Calculated properties

OsRuSb4 (No. 10) was studied in DFT (LDA), where its average volume per atom equals 21.2 A^3/atom.
ordered Mg0.6Hg0.4Te (No. 160) (at 2 gigapascals) was studied in hybrid DFT (HSE06), where its calculated minimum direct band gap equals 1.328 eV.